- Zr4Pd2Bi3Sb3 (space group #42): PET-OMat-S (machine-learned potential) Voigt–Reuss–Hill shear modulus 27.55 GPa, E_Hill 75.05 GPa, highest Γ-point phonon frequency of the simulation cell 173.4 cm-1, mixing energy relative to Zr2PdSb3 and Zr2PdBi3 in the P-4m2 structure 19.54 meV/atom, Poisson's ratio from the Hill-averaged bulk and shear moduli 0.362, longitudinal wave velocity of the polycrystalline aggregate 3.735 km s⁻¹
- Au (space group #139), Cd substitutional, sublattice concentration 1/36: r2SCAN+SOC DOS near EF (about ±0.4 eV) 0.279 states/eV per atom